* PbCa2O4 (#55), (010) surface plane, 9.7 Å film: PBEsol electron affinity χ 3.54 eV
* TiZrO4 (#31), (100) surface plane, 5.8 Å film: HSE06 electron affinity χ 2.89 eV